Calculated properties

Within r²SCAN, tetragonal AgNi₂Sc (P4/mmm) is found to have a zz component of the Sc electric-field-gradient tensor in its principal axis system of -0.23 ×10²¹ V/m², an electric field gradient asymmetry η at the scandium nucleus of 0.00, an abs(CQ) for Sc of 1.25 MHz, a highest ν_NQR(Sc) of 0.268 MHz, a zz component of the Ni electric-field-gradient tensor in its principal axis system of -3.61 ×10²¹ V/m² and an electric field gradient asymmetry η at the nickel nucleus of 0.57.
Within r2SCAN+rVV10, Rb2TeI4 (I4/mmm) is found to have a zz component of the Rb electric-field-gradient tensor in its principal axis system of 0.131 ×10²¹ V/m², an electric field gradient asymmetry η at the rubidium nucleus of 0.00, an abs(CQ) for Rb of 0.422 MHz, a highest ν_NQR(Rb) of 0.211 MHz, a zz component of the Te electric-field-gradient tensor in its principal axis system of -137 ×10²¹ V/m² and an electric field gradient asymmetry η at the tellurium nucleus of 0.00.
Within r²SCAN, tetragonal CuRu₃Ca₂Ge₄ (P-4m2) is found to have a zz component of the Ca electric-field-gradient tensor in its principal axis system of -2.34 ×10²¹ V/m², an electric field gradient asymmetry η at the calcium nucleus of 0.33, an abs(CQ) for Ca of 2.31 MHz, a highest ν_NQR(Ca) of 0.489 MHz, a zz component of the Cu electric-field-gradient tensor in its principal axis system of 1.90 ×10²¹ V/m² and an electric field gradient asymmetry η at the copper nucleus of 0.00.
orthorhombic Ga₂PdSc (Cmcm) was studied in r²SCAN, where its zz component of the Sc electric-field-gradient tensor in its principal axis system equals 1.56 ×10²¹ V/m², its electric field gradient asymmetry η at the scandium nucleus equals 0.92, its abs(CQ) for Sc equals 8.31 MHz, its highest ν_NQR(Sc) equals 1.62 MHz, its zz component of the Pd electric-field-gradient tensor in its principal axis system equals 4.17 ×10²¹ V/m² and its electric field gradient asymmetry η at the palladium nucleus equals 0.46.
Within r²SCAN, Ta2Co3Ga (P63/mmc) is found to have a zz component of the Ta electric-field-gradient tensor in its principal axis system of -10.2 ×10²¹ V/m², an electric field gradient asymmetry η at the tantalum nucleus of 0.00, an abs(CQ) for Ta of 781 MHz, a highest ν_NQR(Ta) of 167 MHz, a zz component of the Co electric-field-gradient tensor in its principal axis system of -2.48 ×10²¹ V/m² and an electric field gradient asymmetry η at the cobalt nucleus of 0.05.
monoclinic SnSc₂Rb₂S₆ (C2/m) was studied in r2SCAN+rVV10, where its zz component of the Rb electric-field-gradient tensor in its principal axis system equals -7.37 ×10²¹ V/m², its electric field gradient asymmetry η at the rubidium nucleus equals 0.04, its abs(CQ) for Rb equals 23.8 MHz, its highest ν_NQR(Rb) equals 11.9 MHz, its zz component of the Sc electric-field-gradient tensor in its principal axis system equals 0.49 ×10²¹ V/m² and its electric field gradient asymmetry η at the scandium nucleus equals 0.10.
Within r2SCAN+rVV10, C23H24Cl2CoN5O2P (P1) is found to have a zz component of the Co electric-field-gradient tensor in its principal axis system of 6.59 ×10²¹ V/m², an electric field gradient asymmetry η at the cobalt nucleus of 0.82, an abs(CQ) for Co of 66.9 MHz, a highest ν_NQR(Co) of 13.3 MHz, a zz component of the P electric-field-gradient tensor in its principal axis system of 3.86 ×10²¹ V/m² and an electric field gradient asymmetry η at the phosphorus nucleus of 0.20.
rhombohedral ScTlK₂Br₆ (R3) was studied in r2SCAN+rVV10, where its zz component of the Tl electric-field-gradient tensor in its principal axis system equals 3.30 ×10²¹ V/m², its electric field gradient asymmetry η at the thallium nucleus equals 0.00, its zz component of the Sc electric-field-gradient tensor in its principal axis system equals 0.106 ×10²¹ V/m², its electric field gradient asymmetry η at the scandium nucleus equals 0.00, its abs(CQ) for Sc equals 0.565 MHz and its highest ν_NQR(Sc) equals 0.121 MHz.
orthorhombic Pd₃Y₆La (Cmc2₁) was studied in r²SCAN, where its zz component of the La electric-field-gradient tensor in its principal axis system equals -2.99 ×10²¹ V/m², its electric field gradient asymmetry η at the lanthanum nucleus equals 0.55, its abs(CQ) for La equals 14.9 MHz and its highest ν_NQR(La) equals 3.09 MHz.
low-temperature tetragonal (LTT) NiNd₂O₄ was studied in r2SCAN+U, where its zz component of the Ni electric-field-gradient tensor in its principal axis system equals 9.91 ×10²¹ V/m², its electric field gradient asymmetry η at the nickel nucleus equals 0.12, its abs(CQ) for Ni equals 38.8 MHz and its highest ν_NQR(Ni) equals 19.5 MHz.
triclinic C₇H₁₀Al₃FNO₁₂P₃ (P-1) was studied in r2SCAN+rVV10, where its zz component of the N electric-field-gradient tensor in its principal axis system equals -1.40 ×10²¹ V/m², its electric field gradient asymmetry η at the nitrogen nucleus equals 0.50, its abs(CQ) for N equals 0.693 MHz, its highest ν_NQR(N) equals 0.605 MHz, its zz component of the F electric-field-gradient tensor in its principal axis system equals -6.87 ×10²¹ V/m² and its electric field gradient asymmetry η at the fluorine nucleus equals 0.57.
Within r²SCAN, tetragonal AuRuV (P4/nmm) is found to have a zz component of the V electric-field-gradient tensor in its principal axis system of 2.39 ×10²¹ V/m², an electric field gradient asymmetry η at the vanadium nucleus of 0.00, an abs(CQ) for V of 3.01 MHz, a highest ν_NQR(V) of 0.644 MHz, a zz component of the Ru electric-field-gradient tensor in its principal axis system of 2.69 ×10²¹ V/m² and an electric field gradient asymmetry η at the ruthenium nucleus of 0.00.
Within r²SCAN, trigonal Ta₆CN (P-31c) is found to have a zz component of the N electric-field-gradient tensor in its principal axis system of 0.08 ×10²¹ V/m², an electric field gradient asymmetry η at the nitrogen nucleus of 0.00, an abs(CQ) for N of 0.040 MHz and a highest ν_NQR(N) of 0.030 MHz.
Within r2SCAN+rVV10, monoclinic KRb₂SbBr₆ (P2₁/c) is found to have a zz component of the Rb electric-field-gradient tensor in its principal axis system of -1.81 ×10²¹ V/m², an electric field gradient asymmetry η at the rubidium nucleus of 0.50, an abs(CQ) for Rb of 5.83 MHz, a highest ν_NQR(Rb) of 3.03 MHz, a zz component of the K electric-field-gradient tensor in its principal axis system of 0.60 ×10²¹ V/m² and an electric field gradient asymmetry η at the potassium nucleus of 0.25.
monoclinic Ru₂BaO₈ (C2/m) was studied in r²SCAN, where its zz component of the Ba electric-field-gradient tensor in its principal axis system equals 10.0 ×10²¹ V/m², its electric field gradient asymmetry η at the barium nucleus equals 0.14, its abs(CQ) for Ba equals 57.1 MHz, its highest ν_NQR(Ba) equals 28.6 MHz, its zz component of the Ru electric-field-gradient tensor in its principal axis system equals -6.78 ×10²¹ V/m² and its electric field gradient asymmetry η at the ruthenium nucleus equals 0.56.
Within r2SCAN+rVV10, monoclinic GaAuSr₂P (P2₁/m) is found to have a zz component of the Ga electric-field-gradient tensor in its principal axis system of 4.36 ×10²¹ V/m², an electric field gradient asymmetry η at the gallium nucleus of 0.31, an abs(CQ) for Ga of 18.0 MHz, a highest ν_NQR(Ga) of 9.17 MHz, a zz component of the P electric-field-gradient tensor in its principal axis system of 4.84 ×10²¹ V/m² and an electric field gradient asymmetry η at the phosphorus nucleus of 0.23.
Within r²SCAN, orthorhombic Sn₃Zn₂Sr₂ (Cmcm) is found to have a zz component of the Zn electric-field-gradient tensor in its principal axis system of -2.85 ×10²¹ V/m², an electric field gradient asymmetry η at the zinc nucleus of 0.51, an abs(CQ) for Zn of 8.41 MHz and a highest ν_NQR(Zn) of 2.41 MHz.
Within r²SCAN, TiNiPdZn (I-4m2) is found to have a zz component of the Ti electric-field-gradient tensor in its principal axis system of 0.67 ×10²¹ V/m², an electric field gradient asymmetry η at the titanium nucleus of 0.00, an abs(CQ) for Ti of 4.02 MHz, a highest ν_NQR(Ti) of 0.861 MHz, a zz component of the Ni electric-field-gradient tensor in its principal axis system of -2.98 ×10²¹ V/m² and an electric field gradient asymmetry η at the nickel nucleus of 0.00.
Sc6HfZr2 (C2/m) was studied in r²SCAN, where its zz component of the Hf electric-field-gradient tensor in its principal axis system equals 12.9 ×10²¹ V/m², its electric field gradient asymmetry η at the hafnium nucleus equals 0.22, its abs(CQ) for Hf equals 1055 MHz, its highest ν_NQR(Hf) equals 225 MHz, its zz component of the Zr electric-field-gradient tensor in its principal axis system equals 5.36 ×10²¹ V/m² and its electric field gradient asymmetry η at the zirconium nucleus equals 0.14.
Within r²SCAN, rhombohedral Pt₆RhLa₂B (R-3m) is found to have a zz component of the La electric-field-gradient tensor in its principal axis system of 5.16 ×10²¹ V/m², an electric field gradient asymmetry η at the lanthanum nucleus of 0.00, an abs(CQ) for La of 25.7 MHz, a highest ν_NQR(La) of 5.51 MHz, a zz component of the Rh electric-field-gradient tensor in its principal axis system of -8.50 ×10²¹ V/m² and an electric field gradient asymmetry η at the rhodium nucleus of 0.00.
orthorhombic PdCa (Cmcm) was studied in r²SCAN, where its zz component of the Ca electric-field-gradient tensor in its principal axis system equals -0.55 ×10²¹ V/m², its electric field gradient asymmetry η at the calcium nucleus equals 0.45, its abs(CQ) for Ca equals 0.538 MHz, its highest ν_NQR(Ca) equals 0.113 MHz, its zz component of the Pd electric-field-gradient tensor in its principal axis system equals 4.97 ×10²¹ V/m² and its electric field gradient asymmetry η at the palladium nucleus equals 0.65.
Within r²SCAN, monoclinic Sc₃BiS₆ (P2₁/m) is found to have a zz component of the Bi electric-field-gradient tensor in its principal axis system of -5.99 ×10²¹ V/m², an electric field gradient asymmetry η at the bismuth nucleus of 0.36, an abs(CQ) for Bi of 61.1 MHz and a highest ν_NQR(Bi) of 10.1 MHz.
tetragonal AlGaSc₂ (P4/mmm) was studied in r²SCAN, where its zz component of the Sc electric-field-gradient tensor in its principal axis system equals 0.01 ×10²¹ V/m², its zz component of the Ga electric-field-gradient tensor in its principal axis system equals -0.16 ×10²¹ V/m², its electric field gradient asymmetry η at the gallium nucleus equals 0.00, its abs(CQ) for Ga equals 0.652 MHz, its highest ν_NQR(Ga) equals 0.326 MHz and its zz component of the Al electric-field-gradient tensor in its principal axis system equals 0.04 ×10²¹ V/m².
Within r²SCAN, La12Si6Bi (Im-3) is found to have a zz component of the La electric-field-gradient tensor in its principal axis system of 9.14 ×10²¹ V/m², an electric field gradient asymmetry η at the lanthanum nucleus of 0.19, an abs(CQ) for La of 45.5 MHz, a highest ν_NQR(La) of 9.72 MHz, a zz component of the Si electric-field-gradient tensor in its principal axis system of -1.89 ×10²¹ V/m² and an electric field gradient asymmetry η at the silicon nucleus of 0.18.
Within r²SCAN, monoclinic Pb₄La₃Li₂ (C2/m) is found to have a zz component of the Li electric-field-gradient tensor in its principal axis system of 0.05 ×10²¹ V/m², an electric field gradient asymmetry η at the lithium nucleus of 0.23, an abs(CQ) for Li of 0.051 MHz and a highest ν_NQR(Li) of 0.026 MHz.
Within r²SCAN, monoclinic Ni₃Sb₂Se₂ (C2/m) is found to have a zz component of the Sb electric-field-gradient tensor in its principal axis system of 13.0 ×10²¹ V/m², an electric field gradient asymmetry η at the antimony nucleus of 0.56, an abs(CQ) for Sb of 171 MHz, a highest ν_NQR(Sb) of 48.6 MHz, a zz component of the Se electric-field-gradient tensor in its principal axis system of 14.7 ×10²¹ V/m² and an electric field gradient asymmetry η at the selenium nucleus of 0.62.
Within r2SCAN+U, tetragonal MoWCu₂Sr₄O₁₂ (P4/m) is found to have a zz component of the Sr electric-field-gradient tensor in its principal axis system of -3.53 ×10²¹ V/m², an electric field gradient asymmetry η at the strontium nucleus of 0.05, an abs(CQ) for Sr of 26.0 MHz, a highest ν_NQR(Sr) of 4.34 MHz, a zz component of the W electric-field-gradient tensor in its principal axis system of -5.06 ×10²¹ V/m² and an electric field gradient asymmetry η at the tungsten nucleus of 0.14.
Within r²SCAN, cubic ScPd₆O₈ (Fm-3m) is found to have a zz component of the Sc electric-field-gradient tensor in its principal axis system of 0.00 ×10²¹ V/m², a zz component of the O electric-field-gradient tensor in its principal axis system of -8.40 ×10²¹ V/m², an electric field gradient asymmetry η at the oxygen nucleus of 0.00, an abs(CQ) for O of 5.20 MHz and a highest ν_NQR(O) of 1.56 MHz.
ThHTeI (R3m) was studied in r2SCAN+rVV10, where its zz component of the Th electric-field-gradient tensor in its principal axis system equals 13.2 ×10²¹ V/m², its electric field gradient asymmetry η at the thorium nucleus equals 0.00, its abs(CQ) for Th equals 994 MHz, its highest ν_NQR(Th) equals 298 MHz, its zz component of the H electric-field-gradient tensor in its principal axis system equals -0.41 ×10²¹ V/m² and its electric field gradient asymmetry η at the hydrogen nucleus equals 0.00.
monoclinic Ni₃Ba₂O₈ (C2/m) was studied in r2SCAN+U, where its zz component of the Ba electric-field-gradient tensor in its principal axis system equals -31.6 ×10²¹ V/m², its electric field gradient asymmetry η at the barium nucleus equals 0.25, its abs(CQ) for Ba equals 180 MHz and its highest ν_NQR(Ba) equals 91.0 MHz.
BaPt2AlSn (P21/m) was studied in r²SCAN, where its zz component of the Ba electric-field-gradient tensor in its principal axis system equals -4.26 ×10²¹ V/m², its electric field gradient asymmetry η at the barium nucleus equals 0.14, its abs(CQ) for Ba equals 24.3 MHz, its highest ν_NQR(Ba) equals 12.2 MHz, its zz component of the Al electric-field-gradient tensor in its principal axis system equals 1.22 ×10²¹ V/m² and its electric field gradient asymmetry η at the aluminum nucleus equals 0.01.
tetragonal Au₈Ni₄Sr (I4/mmm) was studied in r²SCAN, where its zz component of the Sr electric-field-gradient tensor in its principal axis system equals 1.24 ×10²¹ V/m², its electric field gradient asymmetry η at the strontium nucleus equals 0.13, its abs(CQ) for Sr equals 9.18 MHz and its highest ν_NQR(Sr) equals 1.53 MHz.